Computed values

2H-WSe2 (space group P63/mmc), interstitial Ru, in the growth that favours it most by r2SCAN+rVV10 with HSE06 band edges → ΔHf (EF = E_VBM + Eg/2) 3.81 eV
γ-Sn₃N₄, N self-interstitial (Nᵢ), chemical potential limit: equilibrium with host decomposition phases by r2SCAN with HSE06 band edges (remark: further charges may be stable) → ΔHf (EF = E_VBM + Eg/2) 2.83 eV
anatase TiO₂ (space group I4₁/amd, no. 141), Ti-site Ce (Ce_Ti), growth conditions most conducive to defect formation by r2SCAN with HSE06 band edges → ΔHf (EF = E_VBM + Eg/2) 1.95 eV
Ca₂Mg₂GeSi (space group P4mm, no. 99), Si-site N (N_Si), growth conditions most conducive to defect formation by r2SCAN with HSE06 band edges → ΔHf (EF = E_VBM + Eg/2) 1.79 eV